| formula | symmetry | method | calculated band gap [eV] | expt. |
|---|---|---|---|---|
| Zr2VC3 | Immm | DFT (LDA) | 0.0 | - |
| RbNaS | P-6m2 | r2SCANh | 2.9 | - |
| monoclinic cesium rubidium thallium bromide Cs2Rb2TlBr5 | C2, No. 5 | hybrid DFT (HSE06) | 4.8 | - |
| rhombohedral indium oxide | R3m, No. 160 | TM | 0.6 | In2O3 (bixbyite, Ia-3): band gap = 2.9 eV |